According to rMS-RPBEl, Mg2CdI6 (C2/m, no. 12) (under an applied pressure of 4 GPa) has a hole effective mass mh* harmonically averaged over directions of 0.805 m_0. At the QSGW level, BaLiBi (P63/mmc, no. 194) ([0001]–[1-100] shear strain: +3.6%) shows a calculated band gap of 1.1 eV. According to HSE06 hybrid DFT, KGdTe2 (R-3m, no. 166) (under uniaxial strain of +0.5% in the [1-100] direction) has a largest atomic spin magnetic moment of 6.884 μ_B. At the DFT (PBEsol) level, PtFe15 (Pm-3m) (-0.5% uniaxial strain along [001]) shows an average DOS within approximately ±0.4 eV of the Fermi level of 0.904 states/eV per atom, an electron spin polarization in an energy window around EF of 16.44 %, a largest atomic spin magnetic moment of 2.357 μ_B, a strain-induced change in total energy of 0.188 meV atom⁻¹ and a σ_uniaxial (tensile > 0) of -0.912 GPa. At the MACE-MPA-0 (machine-learned potential) level, CrInTe4 (P2/m, no. 10) shows a mean atomic volume of 30 Å^3/atom. According to r2SCAN meta-GGA, Cu2ZnSnSSe3 (P1, no. 1) (under uniaxial strain of -0.5% in the [001] direction) has a calculated direct band gap of 0.198 eV. Measurements on Cu2ZnSn(S0.25Se0.75)4 (alloy, kesterite, I-4) find an optical gap of 1.1 eV (film, solar cell absorber, S/(S+Se) ratio by EDS, external quantum efficiency). At the r2SCAN meta-GGA level, AgSnGe2Te4 (P2/m, no. 10) (ε = +1.5% along [010], all other strain components zero) shows an average DOS within approximately ±0.2 eV of the Fermi level of 0.439 states/eV per atom. According to r2SCAN meta-GGA, MgAlInS2Te2 (C2) has a formation energy of -0.9 eV atom⁻¹. According to BLYP, Ga4BPAs4 (Imm2, no. 44) has a mean atomic volume of 23 Å^3/atom. At the MS0 level, Ca2AuO2Cl (R-3m, no. 166) (-2% equibiaxial strain in (0001)) shows a mean atomic volume of 19 Å^3/atom. According to r2SCAN meta-GGA, Pt2SiSn (Fdd2) has an average DOS within approximately ±0.4 eV of the Fermi level of 0.371 states/eV per atom. At the N12 level, IrIn6O12 (R-3, no. 148) shows a formation energy of -1.3 eV atom⁻¹.